First-principles data

Q: What does DFT (PBEsol) give for a neutral Rh-on-Ge antisite (site 1 of 3) in MgLa2Rh3Ge4 (P-4m2) (30-atom cell)?
A: The mean density of states in a window of roughly ±0.4 eV centred on EF is 0.652 states/eV per atom.

Task: estimate the HSE06 hybrid DFT result for zinc incorporated on the indium sublattice (Zn_In) in Sn2InMg9 (No. 123) (1 in 4).
Answer: mean density of states in a window of roughly ±0.4 eV centred on EF 0.330 states/eV per atom

Q: What does r2SCAN meta-GGA give for a neutral aluminum antisite on the scandium site (Al_Sc) (next to 4 Ag and 4 Al) in Al3AgSc4 (No. 47) (32-atom cell)?
A: The mean density of states in a window of roughly ±0.4 eV centred on EF is 0.609 states/eV per atom.

Q: What does MS-PBEl give for Ca2AgIn5 (I4/mmm)?
A: The mean density of states in a window of roughly ±0.4 eV centred on EF is 0.454 states/eV per atom.

Q: What does TPSS give for beta-W?
A: The mean density of states in a window of roughly ±0.4 eV centred on EF is 0.403 states/eV per atom.

Q: What does rMGGAC give for AlGa3N2P2 (No. 160)?
A: The mean density of states in a window of roughly ±0.4 eV centred on EF is 0.040 states/eV per atom.

Q: What does DFT (PBEsol) give for TaNbPd4 (Cmmm) (remark: doubtful: it relaxed to a cell whose proportions differ from the given one's by over 8%)?
A: The mean density of states in a window of roughly ±0.4 eV centred on EF is 0.600 states/eV per atom and the energy relative to the composition-weighted average of TaPd2 and NbPd2 in their I4/mmm forms is -0.215 meV atom⁻¹.

Task: estimate the MGGAC result for a neutral nickel monovacancy (V_Ni) in Ni6BSn2 (No. 225) (36-atom cell).
Answer: mean density of states in a window of roughly ±0.4 eV centred on EF 0.542 states/eV per atom